PBE0-D3(BJ)//ωB97X-D3(BJ) predicts that gaseous SiH4 (name: silane) has a vertical ionization energy of 12.42 eV.

RPBE on rescaled r2SCAN geometries predicts that a freestanding 2.99-nm-thick (0001)-oriented thin film of Ru (P6_3/mmc, #194) (14 atomic layers, with 7.9 O atoms/nm² adsorbed in an ordered layer on the top face, 300 K, current along [11-20]) (remark: not checked against measurements; a slightly lower magnetic state may exist) has a ballistic conductance per unit width for a Fermi level shift of -0.2 eV of 47.9 G₀/nm, a ballistic conductance per unit width for a Fermi level shift of -0.1 eV of 48.6 G₀/nm, a ballistic conductance per unit width for a Fermi level shift of +0.1 eV of 50.3 G₀/nm and a ballistic conductance per unit width for a Fermi level shift of +0.2 eV of 51.1 G₀/nm.

HSE gives a pair made of the aluminum vacancy and a silicon-on-aluminum substitution in sapphire (Al2O3) (in its lowest form at each charge) (remark: not checked against measurements) a (-1/-2) level relative to the valence band maximum of 1.58 eV, a shift per unit pressure of the (-1/-2) defect level measured from the valence band edge, ET − EV of 5 meV/GPa and a pressure coefficient of EC − ε(-1/-2) of 47 meV/GPa.

LAK on r2SCAN geometries predicts that an O atom (bonded to 1 Ga and 3 Zn; 3.46 Å from the defect) at interstitial H (charge -1; as a hydroxyl; nearest metals Zn at 2.3 Å, Ga at 2.4 Å, Ga at 2.4 Å, In at 2.8 Å and In at 3.2 Å) in amorphous oxide with a metal composition of In:Ga:Zn = 1:3:2 (remark: such values missed their lab check; a learned potential made the glass; metals trap two of the electrons, and in HSE06 such forms are almost never as stable as charge +1; includes a lasting rearrangement of the glass) has an electric quadrupole coupling constant C_Q of the O-17 nucleus of -2.54 MHz.